Pt9TiY2 (P4/mmm, No. 123)
functional: DFT (r2SCAN)
Fermi-level density of states: 0.55 per eV per atom

Ni4Nb5P4 (I4/m, No. 87)
functional: DFT (r2SCAN)
Fermi-level density of states: 0.41 per eV per atom

Sc6SiAs2S3 (C2/m, No. 12)
functional: DFT (r2SCAN)
Fermi-level density of states: 0.29 per eV per atom

Pt3La4Te (P63/mmc, No. 194)
functional: DFT (r2SCAN)
Fermi-level density of states: 0.19 per eV per atom

Mo2V5Ti (I4/mmm, No. 139)
functional: DFT (r2SCAN)
Fermi-level density of states: 1.13 per eV per atom

Ba2In5Ge3 (P-4m2)
functional: DFT (r2SCAN)
Fermi-level density of states: 0.32 per eV per atom

In2Au (C2/m, No. 12)
functional: DFT (r2SCAN)
Fermi-level density of states: 0.31 per eV per atom

In3CuZr5 (P-62m, No. 189)
functional: DFT (r2SCAN)
Fermi-level density of states: 0.82 per eV per atom